PuGeON (Pmmn) / r²SCAN / absolute local spin moment on Pu including SOC 3.99 Bohr magnetons / net spin magnetisation including spin-orbit coupling 4.82 μB per formula unit
Mn2Pt9Ag (P4/mmm) / r²SCAN / absolute local spin moment on Mn including SOC 4.05 Bohr magnetons
PbCuPdF6 (C2) / r2SCAN+U / absolute local spin moment on Cu including SOC 0.79 Bohr magnetons / net spin magnetisation including spin-orbit coupling 1.00 μB per formula unit
RbLiPuCl6 (P-31c) / r2SCAN+U / absolute local spin moment on Pu including SOC 3.68 Bohr magnetons / net spin magnetisation including spin-orbit coupling 3.86 μB per formula unit
Hf5Co6Zn (Immm) / r²SCAN / absolute local spin moment on Hf including SOC 0.20 Bohr magnetons / absolute local spin moment on Co including SOC 1.18 Bohr magnetons / net spin magnetisation including spin-orbit coupling 4.20 μB per formula unit
Ni3IrCu2 (Fddd) / r²SCAN / absolute local spin moment on Ni including SOC 0.67 Bohr magnetons / absolute local spin moment on Ir including SOC 0.64 Bohr magnetons / net spin magnetisation including spin-orbit coupling 2.58 μB per formula unit
Hf2Fe3Co (R-3m) / r²SCAN / absolute local spin moment on Hf including SOC 0.47 Bohr magnetons / absolute local spin moment on Fe including SOC 2.50 Bohr magnetons / absolute local spin moment on Co including SOC 1.65 Bohr magnetons / net spin magnetisation including spin-orbit coupling 7.04 μB per formula unit
NaAlNpO5 (C2/c) / r2SCAN+U / absolute local spin moment on Np including SOC 0.96 Bohr magnetons